Computed values

Task: estimate the DFT-r2SCAN result for an O atom (neighbours Zn at 1.90 Å (which has 4 O), Zn at 1.95 Å (4 O), In at 2.00 Å (4 O); 2.76 Å from the defect) at an O vacancy holding one H (charge 0; as H on metal; the missing O was bonded to 3 In; nearest metals In at 2.0 Å, In at 2.0 Å, In at 2.3 Å, Zn at 2.8 Å and Zn at 3.0 Å) in a-InGaZnO (In:Ga:Zn = 4:2:3) (remark: not checked against measurements; a learned potential made the glass; it may ionize in a larger cell; this form is never the stable one in HSE06).
Answer: isotropic ¹⁷O hyperfine coupling -28.3 MHz, principal ¹⁷O hyperfine value (smallest in size) -14.6 MHz, principal ¹⁷O hyperfine value (middle in size) -15.2 MHz and principal ¹⁷O hyperfine value (largest in size) -55.2 MHz

Q: What does DFT-r2SCAN give for an O atom (neighbours Ga at 1.87 Å (which has 4 O), Ga at 1.88 Å (4 O), Ga at 1.89 Å (3 O); 3.6 Å from the defect) at an O vacancy holding one H (charge 0; as H on metal; the missing O was bonded to 3 Ga; nearest metals Ga at 1.9 Å, Ga at 2.1 Å, Ga at 2.3 Å, Ga at 3.1 Å and Ga at 3.1 Å) in amorphous form of Ga2O3 (remark: not checked against measurements; a learned potential made the glass; this form is never the stable one in HSE06)?
A: The isotropic ¹⁷O hyperfine coupling is -100 MHz, the principal ¹⁷O hyperfine value (smallest in size) is -91.0 MHz, the principal ¹⁷O hyperfine value (middle in size) is -92.0 MHz and the principal ¹⁷O hyperfine value (largest in size) is -118 MHz.

Task: estimate the HSE06 on r²SCAN geometries result for an O atom (neighbours Ga at 1.85 Å (which has 3 O), In at 2.23 Å (5 O), In at 2.27 Å (6 O); 3.12 Å from the defect) at an O vacancy with one H 2.6 Å away (charge 0; as H on metal; the missing O was bonded to 2 In and 1 Ga; the metals nearest to the vacant site are Ga at 1.9 Å, In at 2.3 Å, In at 2.3 Å, Ga at 3.0 Å and In at 3.4 Å) in a-InGaO (In:Ga = 3:1) (remark: not checked against measurements; a learned potential made the glass; this form is never the stable one in HSE06).
Answer: isotropic ¹⁷O hyperfine coupling -46.5 MHz, principal ¹⁷O hyperfine value (smallest in size) -32.0 MHz, principal ¹⁷O hyperfine value (middle in size) -32.6 MHz and principal ¹⁷O hyperfine value (largest in size) -74.9 MHz

Q: What does LAK on r²SCAN geometries give for an O atom (neighbours In at 2.10 Å (which has 6 O), In at 2.22 Å (4 O), In at 2.32 Å (6 O), In at 2.36 Å (6 O); 2.91 Å from the defect) at an O vacancy with one H 2.4 Å away (charge 0; as H on metal; the missing O was bonded to 1 In and 2 Ga; the metals nearest to the vacant site are In at 1.8 Å, In at 2.4 Å, Ga at 2.6 Å, Zn at 3.0 Å and Ga at 3.5 Å) in a-InGaZnO (In:Ga:Zn = 2:1:1) (remark: not checked against measurements; a learned potential made the glass; this form is never the stable one in HSE06)?
A: The isotropic ¹⁷O hyperfine coupling is -70.0 MHz, the principal ¹⁷O hyperfine value (smallest in size) is -48.0 MHz, the principal ¹⁷O hyperfine value (middle in size) is -49.0 MHz and the principal ¹⁷O hyperfine value (largest in size) is -113 MHz.

Q: What does DFT-r2SCAN give for an O atom (neighbours Ga at 1.88 Å (which has 3 O), Ga at 1.90 Å (4 O), Ga at 1.95 Å (4 O); 2.96 Å from the defect) at an O vacancy with one H 2.2 Å away (charge 0; as H on metal; the missing O was bonded to 2 In and 1 Ga; the metals nearest to the vacant site are Ga at 1.7 Å, In at 2.0 Å, In at 2.4 Å, Ga at 3.4 Å and Zn at 3.5 Å) in a-InGaZnO (In:Ga:Zn = 3:1:2) (remark: not checked against measurements; a learned potential made the glass; this form is never the stable one in HSE06)?
A: The isotropic ¹⁷O hyperfine coupling is -46.5 MHz, the principal ¹⁷O hyperfine value (smallest in size) is -37.7 MHz, the principal ¹⁷O hyperfine value (middle in size) is -38.1 MHz and the principal ¹⁷O hyperfine value (largest in size) is -63.7 MHz.

Task: estimate the HSE06 on r²SCAN geometries result for an O atom (neighbours Ga at 2.01 Å (which has 5 O), Ga at 2.02 Å (6 O), In at 2.15 Å (6 O), Zn at 2.18 Å (4 O); 2.83 Å from the defect) at an O vacancy holding one H (charge 0; as H on metal; the missing O was bonded to 1 In, 1 Ga and 1 Zn; nearest metals Ga at 1.9 Å, Zn at 1.9 Å, In at 2.5 Å, Ga at 2.6 Å and In at 2.9 Å) in amorphous InGaZnO4 (remark: not checked against measurements; a learned potential made the glass; it may ionize in a larger cell; this form is never the stable one in HSE06).
Answer: isotropic ¹⁷O hyperfine coupling -61.2 MHz, principal ¹⁷O hyperfine value (smallest in size) -51.1 MHz, principal ¹⁷O hyperfine value (middle in size) -51.3 MHz and principal ¹⁷O hyperfine value (largest in size) -81.3 MHz

Task: estimate the DFT-r2SCAN result for an O atom (neighbours Ga at 1.86 Å (which has 4 O), Ga at 1.90 Å (3 O), Ga at 1.92 Å (5 O); 3.07 Å from the defect) at an O vacancy holding one H (charge 0; as H on metal; the missing O was bonded to 3 Ga and 1 Zn; nearest metals Ga at 1.6 Å, Ga at 1.9 Å, Ga at 2.0 Å, Zn at 2.6 Å and Ga at 3.5 Å) in a-GaZnO (Ga:Zn = 5:1) (remark: not checked against measurements; a learned potential made the glass; this form is never the stable one in HSE06).
Answer: isotropic ¹⁷O hyperfine coupling -61.3 MHz, principal ¹⁷O hyperfine value (smallest in size) -46.3 MHz, principal ¹⁷O hyperfine value (middle in size) -46.8 MHz and principal ¹⁷O hyperfine value (largest in size) -90.9 MHz